1. Au(110)/Ba3MgNb2O9(11-20), fit 3: r2SCAN+rVV10 (remark: this method failed a lab check: work of separation) ideal work of separation 1.06 J/m2
2. Pnma PdSi(111) on Im-3m W(110): r2SCAN+rVV10 ideal work of separation 4.57 J/m2, minimum interfacial distance 2.53 Å, interfacial contact potential -0.108 eV
3. C2/c Nb2O5(100) on P21/m TiS3(001): r2SCAN+rVV10 ideal work of separation 0.376 J/m2, minimum interfacial distance 3.01 Å, interface dipole 0.590 eV
4. P4/nmm ThOSe(001) on Ibam SiSe2(110): r2SCAN+rVV10 ideal work of separation 0.358 J/m2, minimum interfacial distance 3.43 Å, interface dipole 1.06 eV
5. hexagonal ZnS(10-10) [4H polytype] on top of CaCrO4(100): r2SCAN+rVV10 with HSE06 band edges band offset VBM(ZnS) − VBM(CaCrO4) 2.13 eV, band offset CBM(ZnS) − CBM(CaCrO4) 2.01 eV
6. TaSi2 on InP(110): r2SCAN specific interfacial energy 1.62 J/m2
7. Au(110)/TiS3(001): r2SCAN+rVV10 (remark: this method failed a lab check: work of separation) ideal work of separation 0.726 J/m2
8. ScPt(111)/NdOBr(001): r2SCAN+rVV10 minimum interfacial distance 2.90 Å, interface dipole 0.535 eV
9. FeGe on an AlGaAs2(001) substrate: r2SCAN with HSE06 band edges (remark: this method failed a lab check: a barrier's change between two contacts on one III–V crystal; this method failed a lab check: a barrier's change between two nitrides or other such compounds on Si or Ge) n-type Schottky barrier height 0.953 eV, p-type Schottky barrier height 0.786 eV
10. P63/mmc Ti3AlC2(0001) on Im-3m W(110): r2SCAN+rVV10 ideal work of separation 4.91 J/m2, minimum interfacial distance 2.62 Å, interfacial contact potential -0.264 eV
11. P42/mnm TiO2(110) on P42/mnm MgF2(110): r2SCAN+rVV10 with HSE06 band edges band offset VBM(TiO2) − VBM(MgF2) 2.92 eV, band offset CBM(TiO2) − CBM(MgF2) -3.33 eV
12. Pm-3m KMgF3(110) on R3c BiFeO3(11-20): r2SCAN+rVV10 with HSE06 band edges band offset VBM(KMgF3) − VBM(BiFeO3) -3.64 eV, band offset CBM(KMgF3) − CBM(BiFeO3) 2.78 eV